First-principles data

* gas-phase dissociative ionization e⁻ + GaCl2(dmae) → GaCl2⁺ + dmae + 2 e⁻, dmae: 2-dimethylaminoethoxo: r2SCAN-D4//ωB97X-D3(BJ) (remark: not checked against measurements) thermochemical threshold energy at 0 K 12.64 eV
* β-silicon nitride [P6₃/m], interstitial oxygen atom complexed with aluminum replacing silicon, minimum-energy configuration at every charge state: HSE06 (remark: the supercell may bias an open shell's anisotropy; a charge isn't stable at this strain; not checked against measurements) change in formation energy at -2% biaxial strain in the (001) plane (charge +1, Fermi level at the valence band top) 444 meV
* the gas-phase dissociation AsH(iPr) → AsH + iPr: CCSD(T)//ωB97X-D3(BJ) (remark: not checked against measurements) bond dissociation energy at 0 K 2.26 eV
* amorphous HfO₂ surface bearing 6.7 OH groups per nm², MoCl5 adsorbed on a full inhibitor layer of bis(dimethylamino)dimethylsilane (bound by SiMe2(NMe2)2 + H* → SiC4H12N* + C2H7N; 1.7 per nm²), 1.19 nm² of surface per supercell: optB88-vdW//r2SCAN+rVV10 (remark: not checked against measurements; one patch of a glass that a learned potential made) molecular adsorption energy (negative if bound) -0.91 eV
* α-quartz silica, boron replacing silicon, charge -1, C2 symmetry, local vibrational mode: the 2nd highest of 2, in a phonon gap: RPBE at r2SCAN's lattice (remark: its lab check passed, but had no case like this; may lie within the host's longitudinal optical band) harmonic wavenumber 866 cm-1
* amorphous Al2O3 with 7.2 OH per nm², reaction Mo(CO)6 → Mo(CO)5* + CO at a full inhibitor layer of iodoethane (bound by EtI + H* → C2H5* + HI; 4.5 per nm²), less one molecule per cell,, 1.11 nm² cell: r2SCAN+rVV10 (remark: not checked against measurements; one patch of a glass that a learned potential made; the separated products may be too high; the slab has a lower form) reaction energy (from the separated reactants to the separated products) 0.51 eV
* fcc iridium, iridium-vacancy-assisted migration of iridium-site zinc, path: the lowest for long-range travel: r²SCAN (remark: the same calculation in PBEsol missed its lab check) migration volume (positive if pressure raises the barrier) 2.3 Å³, slope of the migration barrier with tensile biaxial strain in the (111) plane (minimum over orientations) -143 meV/%, slope of the migration barrier with tensile biaxial strain in the (111) plane (maximum over orientations) -48 meV/%, slope of the migration barrier with tensile strain under uniaxial stress along [100] (minimum over orientations) -148 meV/%, slope of the migration barrier with tensile strain under uniaxial stress along [100] (maximum over orientations) 39 meV/%
* cubic molybdenum [Im3̄m], [100] tensile test at a constant confining pressure of 8 GPa, other stresses relaxed, stress and strain measured from the hydrostatically compressed state: PBEsol (remark: not checked against measurements) ideal tensile strength (first peak of the true stress) 32.1 GPa, engineering tensile strain at the peak stress 12.5 %
* rutile TiO₂/GeO₂ (100) superlattice, periodic 3/1 stack of cation planes, vanishing stress tensor, sp. gr. P2/m: r2SCAN+rVV10 (remark: not checked against measurements) mean bond length of Ti 1.949 Å, shortest bond of Ti 1.924 Å, effective coordination number of Ti 6, largest displacement of Ti from its ideal site 0.04 Å, mean bond length of Ge 1.903 Å, shortest bond of Ge 1.894 Å
* GeSi3 [P-4m2], interstitial Zn, an ordered alloy: DD-RSH-CAM (remark: a lower state may be missing; this method missed its lab check on levels) zero phonon line (hole capture at charge 0) 0.50 eV, relaxation energy (hole capture at charge 0) 0.02 eV, emission peak if radiative (hole capture at charge 0) 0.48 eV, emission width at 300 K (hole capture at charge 0) 0.08 eV
* 2-atom Co cluster on Ru(0001), with a full layer of H in fcc hollows, most stable structure found, including reactions with the surface: r2SCAN+rVV10 (remark: it reacts with the surface, and a lower structure may well be missing) shortest Co-Co distance within the cluster 2.37 Å, shortest distance to a surface H atom 1.67 Å, net Bader charge on the cluster 1.02 e, net Hirshfeld spin moment on the cluster 3.8 μB, adhesion energy against the free cluster frozen in this shape (positive if bound) 5.72 eV
* Rh [Fm-3m], Cr on Rh's site at the top of the slip by 1/6[11-2] on (111): r²SCAN Bader charge of Cr (on the site nearest the fault plane) 1.01 e, distance from Cr to its nearest atom (on the site nearest the fault plane) 2.622 Å, Bader charge of Cr (far from the fault) 1.02 e, distance from Cr to its nearest atom (far from the fault) 2.667 Å, relaxation volume (far from the fault) -0.8 Å³
* wurtzite zinc oxide [P6₃mc], gallium replacing zinc, charge state +1, free-carrier scattering neglected, defect concentration 1 × 10²⁰ cm⁻³: PBEsol (partly with r2SCAN force constants) + T-matrix and Boltzmann transport (remark: the same calculation in r2SCAN missed its lab check on dopants that give free carriers) mean phonon-defect scattering rate from the mass change alone (1.5 THz) 0.0049 ns⁻¹, mean phonon-defect scattering rate from the mass change alone (2 THz) 0.019 ns⁻¹, mean phonon-defect scattering rate from the mass change alone (3 THz) 0.27 ns⁻¹, mean phonon-defect scattering rate from the mass change alone (4 THz) 0.32 ns⁻¹
* cyclo[CH₂CH₂CH₂CH₂CH₂CH]* ⟶ cyclo[CH₂CH₂CH₂CH₂CHCH]* + H* on RuAl(100) with Al termination: optB88-vdW//rev-vdW-DF2 (remark: the same calculation in rev-vdW-DF2 missed its lab check) activation barrier from the adsorbed reactant 1.15 eV
* Al(N(CH₃)₂)2(ad) → Al(N(CH₃)₂)(ad) + N(CH₃)₂(ad) on RhAl(110) (Al/Rh-terminated): harmonic transition-state theory on RPBE//rev-vdW-DF2 log10 of the forward rate constant in s⁻¹ (200 °C) 7.7, log10 of the forward rate constant in s⁻¹ (300 °C) 8.8, log10 of the forward rate constant in s⁻¹ (400 °C) 9.6, log10 of the backward rate constant in s⁻¹ (300 °C, per site at unit coverages) 9.2
* CH₃CHO* dissociation to CH₃CO* + H* over the Ru/Si-terminated CsCl-type RuSi(110) slab: harmonic transition-state theory on RPBE//rev-vdW-DF2 log10 of the forward rate constant in s⁻¹ (200 °C) 10.2, log10 of the forward rate constant in s⁻¹ (300 °C) 10.8, log10 of the forward rate constant in s⁻¹ (400 °C) 11.2, log10 of the backward rate constant in s⁻¹ (300 °C, per site at unit coverages) 7.7, log10 of the reaction probability per collision from the gas (300 °C) -8.3